DFT results

At the DFT-LDA level, Ti₃SiO₈ (space group #71) (remark: doubtful: it includes the strain energy of another functional's geometry) shows an enthalpy of mixing ΔH_mix from the P42/mnm end members TiO₂ and SiO₂ of 39.60 meV/atom.